Computed values

We ran r2SCAN on Ru2GaGe in P4/mmm and found that its volume is 13.5 Å³/atom.
We ran r2SCAN on BaSc4Si5O17 in P21/m and found that its electron density of states mass is 5.3 m_e, its effective density of conduction states at 300 K is 3.1e+20 per cm³, its distance to the next conduction band is 0.00 eV, its hole mass is 14 m_e, its hole density of states mass is 13 m_e and its effective density of valence states at 300 K is 1.2e+21 per cm³.
We ran r²SCAN+rVV10 on Na3PaU2Se6 in C2/m and found that its states at the Fermi level is 0.42 per eV per atom.
We ran r2SCAN on MgNi4Ag in F-43m and found that its bulk modulus is 151 GPa.
We ran r²SCAN+rVV10 on La2InSb4 in P-4m2 and found that its plasma frequency is 3.98 eV, its rms Fermi velocity is 8.38 ×10⁵ m/s, its resistivity times mean free path is 29.5 ×10⁻¹⁶ Ω m², its lowest plasma frequency is 1.55 eV, its highest plasma frequency is 4.75 eV and its resistivity times mean free path along best axis is 21.5 ×10⁻¹⁶ Ω m².
We ran r2SCAN on BaPm2PdO5 in P4/mbm and found that its electron density of states mass is 8.9 m_e, its effective density of conduction states at 300 K is 6.7e+20 per cm³, its distance to the next conduction band is 0.00 eV, its hole mass is 3.8 m_e, its hole density of states mass is 9.4 m_e and its effective density of valence states at 300 K is 7.2e+20 per cm³.
We ran r2SCAN on Sc6IrAg5 in Cmmm and found that its states at Fermi level with spin-orbit coupling is 0.64 per eV per atom.
When ZrTiCS in P-6m2 is calculated with r2SCAN, the formation energy is -1.45 eV/atom.
We ran r²SCAN+U on Ag2UBr6 in R-3 and found that its other spins edge below the valence band top is 0.28 eV and its other spins edge above the conduction band bottom is 1.03 eV.
We ran r²SCAN+rVV10 on C6H8N2O2S in P-1 and found that its formation energy is -0.25 eV/atom.
We ran r²SCAN+rVV10 on C10H12ClNO2 in P-1 and found that its formation energy is -0.24 eV/atom.
We ran r2SCAN on Y5Pd2Ga in I4/mcm and found that its resistivity times mean free path along worst axis is 27.3 ×10⁻¹⁶ Ω m² and its spin polarisation of current is -5 %.